First-principles data

TiTaGe2Si2(110) surface (space group F222, No. 22), 6.3 Å film by PET-MAD-S 1.6 (machine-learned potential) => γ_surf 1.84 J/m²
Cs2ZrI6 (space group Fm-3m), Ti substituting for Zr, 1 in 4 by r²SCAN => lattice constant a 11.78 Å, mean distance between the dopant and its 6 nearest neighbours 2.770 Å, relative change in mean atomic volume -1.156 %
Nb2CSn MAX phase, O substituting for C, 25% O by r²SCAN => lattice constant a 3.308 Å, length of lattice vector c 13.48 Å, mean distance between the dopant and its 6 nearest neighbours 2.160 Å, relative change in mean atomic volume 0.428 %
Rb2KScH6(110) surface (space group Fm-3m, No. 225), 9.7 Å film by PBEsol => E_vac − E_CBM 2.13 eV